Relaxed structures from a DFT study of Ti(NH3)CpCl adsorbed on N/Ti-terminated TiN(100)

They can include metastable forms and reference structures, such as a clean host or a free molecule. Learned potentials proposed many of the starting structures, and made any amorphous part.

A slab (C5ClH8N49Ti49, net moment 1 μB), relaxed in rev-vdW-DF2 with the first 48 atoms held:
112
Lattice="10.7848 0 0 -4.148 9.9552 0 0 0 25" pbc="T T F"
N 0.01 0 6
Ti 2.084 0.415 6
N 4.158 0.83 6
Ti 6.232 1.244 6
N 8.306 1.659 6
Ti -0.405 2.074 6
N 1.669 2.489 6
Ti 3.743 2.904 6
N 5.817 3.318 6
Ti 7.891 3.733 6
N -0.82 4.148 6
Ti 1.254 4.563 6
N 3.328 4.978 6
Ti 5.402 5.392 6
N 7.476 5.807 6
Ti -1.234 6.222 6
N 0.84 6.637 6
Ti 2.914 7.052 6
N 4.988 7.466 6
Ti 7.062 7.881 6
N -1.649 8.296 6
Ti 0.425 8.711 6
N 2.499 9.126 6
Ti 4.573 9.54 6
Ti 0.01 0 8.115
N 2.084 0.415 8.115
Ti 4.158 0.83 8.115
N 6.232 1.244 8.115
Ti 8.306 1.659 8.115
N -0.405 2.074 8.115
Ti 1.669 2.489 8.115
N 3.743 2.904 8.115
Ti 5.817 3.318 8.115
N 7.891 3.733 8.115
Ti -0.82 4.148 8.115
N 1.254 4.563 8.115
Ti 3.328 4.978 8.115
N 5.402 5.392 8.115
Ti 7.476 5.807 8.115
N -1.234 6.222 8.115
Ti 0.84 6.637 8.115
N 2.914 7.052 8.115
Ti 4.988 7.466 8.115
N 7.062 7.881 8.115
Ti -1.649 8.296 8.115
N 0.425 8.711 8.115
Ti 2.499 9.126 8.115
N 4.573 9.54 8.115
Ti 2.067 0.429 10.235
N 4.155 0.828 10.239
Ti 6.234 1.244 10.214
N 1.663 2.487 10.244
Ti 3.734 2.896 10.223
N 5.819 3.318 10.243
Ti 7.916 3.728 10.223
Ti 1.233 4.545 10.226
N 3.327 4.976 10.232
Ti 5.41 5.39 10.209
N 7.479 5.805 10.239
Ti -1.232 6.198 10.218
N 0.84 6.635 10.239
Ti 2.914 7.053 10.208
N 4.988 7.464 10.23
Ti 7.062 7.888 10.216
N -1.648 8.293 10.24
Ti 0.423 8.716 10.209
N 2.499 9.125 10.235
Ti 4.584 9.548 10.22
N 0.011 0.007 10.254
N 8.311 1.661 10.265
N -0.821 4.144 10.256
Ti -0.401 2.083 10.358
Ti 4.17 0.809 12.229
Ti 5.817 3.33 12.231
Ti 3.341 5.003 12.212
Ti 7.464 5.808 12.227
Ti 0.848 6.644 12.226
Ti 4.973 7.451 12.214
Ti -1.633 8.292 12.225
Ti 2.498 9.108 12.221
Ti 8.248 1.649 12.278
Ti 1.713 2.501 12.273
N -1.238 6.249 12.339
Ti 6.651 9.888 12.29
N 2.108 0.396 12.39
N 6.232 1.239 12.394
N -0.401 2.064 12.447
N 3.757 2.908 12.396
N 7.869 3.736 12.36
Ti -0.84 4.198 12.354
N 1.274 4.582 12.364
N 5.401 5.39 12.38
N 2.915 7.05 12.382
N 7.063 7.865 12.375
N 0.428 8.707 12.382
N 4.56 9.519 12.357
H 2.76 2.951 14.35
H 6.338 8.904 14.435
Ti -0.202 2.071 14.464
H 8.134 0.23 14.926
N 1.86 3.054 14.857
H 1.649 4.061 14.885
Cl -0.944 4.33 14.9
C 6.199 9.796 15.052
C 9.096 0.469 15.371
H 2.036 2.735 15.815
H 1.607 0.102 15.926
C 0.559 0.397 15.909
C 9.336 1.409 16.399
C -0.071 1.365 16.74
H 8.6 2.086 16.825
H 0.41 1.986 17.493

A slab (C5ClH8N49Ti49, net moment 1 μB), relaxed in rev-vdW-DF2 with the first 48 atoms held:
112
Lattice="10.7848 0 0 -4.148 9.9552 0 0 0 25" pbc="T T F"
N 0.01 0 6
Ti 2.084 0.415 6
N 4.158 0.83 6
Ti 6.232 1.244 6
N 8.306 1.659 6
Ti -0.405 2.074 6
N 1.669 2.489 6
Ti 3.743 2.904 6
N 5.817 3.318 6
Ti 7.891 3.733 6
N -0.82 4.148 6
Ti 1.254 4.563 6
N 3.328 4.978 6
Ti 5.402 5.392 6
N 7.476 5.807 6
Ti -1.234 6.222 6
N 0.84 6.637 6
Ti 2.914 7.052 6
N 4.988 7.466 6
Ti 7.062 7.881 6
N -1.649 8.296 6
Ti 0.425 8.711 6
N 2.499 9.126 6
Ti 4.573 9.54 6
Ti 0.01 0 8.115
N 2.084 0.415 8.115
Ti 4.158 0.83 8.115
N 6.232 1.244 8.115
Ti 8.306 1.659 8.115
N -0.405 2.074 8.115
Ti 1.669 2.489 8.115
N 3.743 2.904 8.115
Ti 5.817 3.318 8.115
N 7.891 3.733 8.115
Ti -0.82 4.148 8.115
N 1.254 4.563 8.115
Ti 3.328 4.978 8.115
N 5.402 5.392 8.115
Ti 7.476 5.807 8.115
N -1.234 6.222 8.115
Ti 0.84 6.637 8.115
N 2.914 7.052 8.115
Ti 4.988 7.466 8.115
N 7.062 7.881 8.115
Ti -1.649 8.296 8.115
N 0.425 8.711 8.115
Ti 2.499 9.126 8.115
N 4.573 9.54 8.115
Ti 2.084 0.421 10.216
N 4.159 0.827 10.239
Ti 6.23 1.25 10.209
N 8.307 1.659 10.235
Ti -0.394 2.081 10.22
Ti 3.727 2.919 10.235
N 5.815 3.317 10.239
Ti 7.893 3.733 10.214
N 3.323 4.976 10.244
Ti 5.393 5.384 10.223
N 7.478 5.807 10.243
Ti -1.209 6.217 10.223
Ti 2.892 7.033 10.226
N 4.986 7.465 10.232
Ti 7.07 7.88 10.209
N -1.646 8.294 10.239
Ti 0.427 8.687 10.219
N 2.499 9.124 10.239
Ti 4.573 9.542 10.208
N -4.137 9.953 10.23
N 1.671 2.496 10.253
N -0.814 4.15 10.265
N 0.838 6.632 10.256
Ti 1.259 4.573 10.357
Ti 4.175 0.826 12.225
Ti 8.306 1.642 12.221
Ti 5.829 3.298 12.229
Ti 7.477 5.819 12.231
Ti 5.001 7.493 12.212
Ti -1.661 8.296 12.227
Ti 2.508 9.133 12.227
Ti 6.632 9.939 12.214
Ti 1.674 2.421 12.29
Ti -0.877 4.138 12.277
Ti 3.371 4.989 12.275
N 0.421 8.737 12.339
N 2.086 0.398 12.375
N 6.235 1.24 12.382
N -0.417 2.053 12.358
N 3.768 2.884 12.389
N 7.891 3.728 12.394
N 1.259 4.552 12.448
N 5.417 5.397 12.396
N -1.256 6.224 12.36
Ti 0.819 6.685 12.354
N 2.934 7.072 12.363
N 7.06 7.879 12.38
N 4.574 9.539 12.382
H 4.428 5.448 14.335
H 1.372 1.433 14.426
Ti 1.468 4.556 14.463
N 3.529 5.542 14.847
H 3.313 6.548 14.89
Cl 0.72 6.812 14.903
C 1.241 2.324 15.046
H -0.974 2.713 14.953
C -0.005 2.95 15.384
H 3.71 5.209 15.799
H 3.298 2.582 15.892
C 2.25 2.877 15.891
C 0.249 3.886 16.414
C 1.631 3.84 16.735
H -0.481 4.561 16.853
H 2.123 4.458 17.485

A slab (C5ClH8N49Ti49, net moment 1 μB), relaxed in rev-vdW-DF2 with the first 48 atoms held:
112
Lattice="10.7848 0 0 -4.148 9.9552 0 0 0 25" pbc="T T F"
N 0.01 0 6
Ti 2.084 0.415 6
N 4.158 0.83 6
Ti 6.232 1.244 6
N 8.306 1.659 6
Ti -0.405 2.074 6
N 1.669 2.489 6
Ti 3.743 2.904 6
N 5.817 3.318 6
Ti 7.891 3.733 6
N -0.82 4.148 6
Ti 1.254 4.563 6
N 3.328 4.978 6
Ti 5.402 5.392 6
N 7.476 5.807 6
Ti -1.234 6.222 6
N 0.84 6.637 6
Ti 2.914 7.052 6
N 4.988 7.466 6
Ti 7.062 7.881 6
N -1.649 8.296 6
Ti 0.425 8.711 6
N 2.499 9.126 6
Ti 4.573 9.54 6
Ti 0.01 0 8.115
N 2.084 0.415 8.115
Ti 4.158 0.83 8.115
N 6.232 1.244 8.115
Ti 8.306 1.659 8.115
N -0.405 2.074 8.115
Ti 1.669 2.489 8.115
N 3.743 2.904 8.115
Ti 5.817 3.318 8.115
N 7.891 3.733 8.115
Ti -0.82 4.148 8.115
N 1.254 4.563 8.115
Ti 3.328 4.978 8.115
N 5.402 5.392 8.115
Ti 7.476 5.807 8.115
N -1.234 6.222 8.115
Ti 0.84 6.637 8.115
N 2.914 7.052 8.115
Ti 4.988 7.466 8.115
N 7.062 7.881 8.115
Ti -1.649 8.296 8.115
N 0.425 8.711 8.115
Ti 2.499 9.126 8.115
N 4.573 9.54 8.115
N 0.012 0 10.241
Ti 2.101 0.394 10.23
N 4.16 0.825 10.244
Ti 6.226 1.23 10.236
N 8.306 1.66 10.238
Ti -0.403 2.07 10.209
N 1.669 2.486 10.234
Ti 3.746 2.896 10.224
N 5.819 3.317 10.239
Ti 7.892 3.731 10.209
N -0.82 4.151 10.238
Ti 1.256 4.57 10.213
N 3.329 4.978 10.238
Ti 5.399 5.392 10.208
N 7.478 5.807 10.237
Ti -1.229 6.244 10.22
Ti 2.897 7.062 10.22
N 4.992 7.467 10.234
Ti 7.084 7.89 10.216
Ti 4.565 9.541 10.218
N 0.837 6.643 10.263
N -1.645 8.297 10.256
N 2.492 9.124 10.252
Ti 0.417 8.713 10.356
Ti 0.005 0.007 12.227
Ti 8.312 1.676 12.229
Ti 1.643 2.503 12.215
Ti 5.838 3.331 12.227
Ti -0.832 4.143 12.226
Ti 3.341 4.983 12.225
Ti 7.476 5.798 12.225
Ti 5.006 7.448 12.213
Ti 4.151 0.876 12.273
Ti 0.84 6.578 12.277
N 7.037 7.874 12.338
Ti 2.567 9.131 12.289
N 2.067 0.437 12.364
N 6.252 1.268 12.391
N -0.406 2.078 12.381
N 3.741 2.918 12.398
N 7.894 3.734 12.383
N 1.254 4.563 12.393
N 5.407 5.391 12.381
N -1.24 6.201 12.356
N 2.934 7.038 12.357
Ti -1.698 8.273 12.354
N 0.434 8.717 12.447
N 4.59 9.541 12.377
H 3.697 1.921 14.345
H 3.548 8.796 14.434
Ti 0.427 8.914 14.462
H 2.592 0.81 14.893
N 3.599 1.023 14.857
H 2.251 6.456 14.938
Cl -1.832 8.173 14.9
C 2.654 8.667 15.051
C 2.018 7.423 15.376
H 3.924 1.204 15.811
H 6.552 0.764 15.912
C 2.105 9.673 15.902
C 1.081 7.674 16.405
C 1.134 9.053 16.738
H 0.399 6.944 16.835
H 0.516 9.542 17.489

A slab (C5ClH8N49Ti49, net moment 1 μB), relaxed in rev-vdW-DF2 with the first 48 atoms held:
112
Lattice="10.7848 0 0 -4.148 9.9552 0 0 0 25" pbc="T T F"
N 0.01 0 6
Ti 2.084 0.415 6
N 4.158 0.83 6
Ti 6.232 1.244 6
N 8.306 1.659 6
Ti -0.405 2.074 6
N 1.669 2.489 6
Ti 3.743 2.904 6
N 5.817 3.318 6
Ti 7.891 3.733 6
N -0.82 4.148 6
Ti 1.254 4.563 6
N 3.328 4.978 6
Ti 5.402 5.392 6
N 7.476 5.807 6
Ti -1.234 6.222 6
N 0.84 6.637 6
Ti 2.914 7.052 6
N 4.988 7.466 6
Ti 7.062 7.881 6
N -1.649 8.296 6
Ti 0.425 8.711 6
N 2.499 9.126 6
Ti 4.573 9.54 6
Ti 0.01 0 8.115
N 2.084 0.415 8.115
Ti 4.158 0.83 8.115
N 6.232 1.244 8.115
Ti 8.306 1.659 8.115
N -0.405 2.074 8.115
Ti 1.669 2.489 8.115
N 3.743 2.904 8.115
Ti 5.817 3.318 8.115
N 7.891 3.733 8.115
Ti -0.82 4.148 8.115
N 1.254 4.563 8.115
Ti 3.328 4.978 8.115
N 5.402 5.392 8.115
Ti 7.476 5.807 8.115
N -1.234 6.222 8.115
Ti 0.84 6.637 8.115
N 2.914 7.052 8.115
Ti 4.988 7.466 8.115
N 7.062 7.881 8.115
Ti -1.649 8.296 8.115
N 0.425 8.711 8.115
Ti 2.499 9.126 8.115
N 4.573 9.54 8.115
N 0.007 -0.001 10.23
Ti 2.086 0.427 10.22
Ti 6.218 1.266 10.223
N 8.303 1.661 10.239
Ti -0.399 2.077 10.216
Ti 7.868 3.726 10.218
N -0.822 4.148 10.24
Ti 1.274 4.553 10.235
N 3.329 4.972 10.244
Ti 5.394 5.366 10.226
N 7.475 5.807 10.239
Ti -1.229 6.222 10.209
N 0.839 6.634 10.239
Ti 2.91 7.04 10.223
N 4.987 7.464 10.232
Ti 7.062 7.882 10.208
N -1.65 8.296 10.235
Ti 0.424 8.712 10.214
N 2.498 9.127 10.243
Ti 4.568 9.547 10.209
N 4.158 0.835 10.265
N 1.675 2.493 10.254
N 5.814 3.315 10.256
Ti 3.751 2.911 10.357
Ti 8.311 1.649 12.227
Ti -0.83 4.162 12.225
Ti 7.48 5.818 12.227
Ti 0.816 6.64 12.229
Ti 5.007 7.488 12.212
Ti -1.665 8.289 12.221
Ti 2.51 9.13 12.231
Ti 6.638 9.936 12.214
Ti 4.171 0.772 12.277
Ti 1.605 2.466 12.29
N 7.918 3.74 12.339
Ti 3.322 5.022 12.274
N 2.069 0.395 12.357
N 6.243 1.225 12.36
N -0.421 2.069 12.375
N 3.732 2.904 12.448
Ti 5.87 3.319 12.354
N 1.227 4.577 12.39
N 5.413 5.419 12.364
N -1.239 6.223 12.382
N 2.912 7.066 12.396
N 7.06 7.882 12.382
N 0.42 8.709 12.394
N 4.572 9.538 12.38
H 3.331 6.165 14.348
H 0.817 1.805 14.435
Ti 3.663 3.092 14.463
H 2.903 0.125 14.933
Cl 6.033 3.278 14.9
N 3.773 5.373 14.855
H 4.784 5.567 14.885
C 1.694 2.02 15.052
C 2.754 1.107 15.373
H 3.409 5.412 15.812
C 1.824 3.156 15.905
H 1.15 4.011 15.919
C 3.528 1.692 16.402
C 2.958 2.947 16.738
H 4.436 1.273 16.829
H 3.347 3.632 17.491

A slab (C5ClH8N49Ti49, net moment 1 μB), relaxed in rev-vdW-DF2 with the first 48 atoms held:
112
Lattice="10.7848 0 0 -4.148 9.9552 0 0 0 25" pbc="T T F"
N 0.01 0 6
Ti 2.084 0.415 6
N 4.158 0.83 6
Ti 6.232 1.244 6
N 8.306 1.659 6
Ti -0.405 2.074 6
N 1.669 2.489 6
Ti 3.743 2.904 6
N 5.817 3.318 6
Ti 7.891 3.733 6
N -0.82 4.148 6
Ti 1.254 4.563 6
N 3.328 4.978 6
Ti 5.402 5.392 6
N 7.476 5.807 6
Ti -1.234 6.222 6
N 0.84 6.637 6
Ti 2.914 7.052 6
N 4.988 7.466 6
Ti 7.062 7.881 6
N -1.649 8.296 6
Ti 0.425 8.711 6
N 2.499 9.126 6
Ti 4.573 9.54 6
Ti 0.01 0 8.115
N 2.084 0.415 8.115
Ti 4.158 0.83 8.115
N 6.232 1.244 8.115
Ti 8.306 1.659 8.115
N -0.405 2.074 8.115
Ti 1.669 2.489 8.115
N 3.743 2.904 8.115
Ti 5.817 3.318 8.115
N 7.891 3.733 8.115
Ti -0.82 4.148 8.115
N 1.254 4.563 8.115
Ti 3.328 4.978 8.115
N 5.402 5.392 8.115
Ti 7.476 5.807 8.115
N -1.234 6.222 8.115
Ti 0.84 6.637 8.115
N 2.914 7.052 8.115
Ti 4.988 7.466 8.115
N 7.062 7.881 8.115
Ti -1.649 8.296 8.115
N 0.425 8.711 8.115
Ti 2.499 9.126 8.115
N 4.573 9.54 8.115
Ti 2.085 0.412 10.209
N 4.157 0.832 10.238
Ti 6.233 1.252 10.213
N 8.306 1.659 10.238
Ti -0.408 2.073 10.208
N 1.671 2.489 10.237
Ti 3.749 2.926 10.22
Ti 7.875 3.744 10.22
N -0.815 4.149 10.234
Ti 1.277 4.572 10.217
Ti -1.242 6.223 10.218
N 0.842 6.637 10.241
Ti 2.931 7.031 10.23
N 4.99 7.462 10.244
Ti 7.056 7.867 10.236
N -1.649 8.297 10.238
Ti 0.427 8.707 10.209
N 2.499 9.123 10.234
Ti 4.576 9.534 10.224
N -4.136 9.954 10.239
N 5.814 3.325 10.263
N 3.333 4.979 10.256
N 7.47 5.806 10.253
Ti 5.395 5.395 10.356
Ti 0.031 0.013 12.227
Ti 4.146 0.825 12.226
Ti 8.319 1.664 12.224
Ti 1.669 2.479 12.225
Ti -0.801 4.13 12.213
Ti 0.835 6.644 12.227
Ti -1.643 8.313 12.229
Ti 2.472 9.14 12.215
Ti 5.818 3.26 12.277
N 1.23 4.556 12.338
Ti 7.544 5.813 12.289
Ti 4.981 7.513 12.272
N 2.087 0.416 12.383
N 6.232 1.244 12.393
N -0.4 2.073 12.381
N 3.737 2.882 12.356
N 7.911 3.719 12.357
Ti 3.279 4.955 12.354
N 5.412 5.399 12.447
N -1.217 6.223 12.377
N 2.896 7.074 12.364
N 7.082 7.905 12.391
N 0.424 8.715 12.381
N 4.571 9.555 12.398
H 4.531 8.56 14.346
H -2.259 5.478 14.434
Ti 5.405 5.596 14.462
H 7.228 3.138 14.94
Cl 3.146 4.855 14.9
H 3.421 7.45 14.887
N 4.428 7.661 14.855
C 7.633 5.35 15.051
C 6.996 4.106 15.377
H 4.751 7.84 15.811
C 7.084 6.356 15.902
H 7.383 7.402 15.91
C 6.059 4.358 16.407
C 6.112 5.737 16.737
H 5.377 3.629 16.837
H 5.495 6.228 17.489
